Simulation summary

Within GFN1-xTB (tight binding), trigonal ordered NbS0.5Se1.5 in P3m1 is found to have an electronic DOS in a window of about ±0.4 eV centered on the Fermi energy of 1.064 states/eV per atom.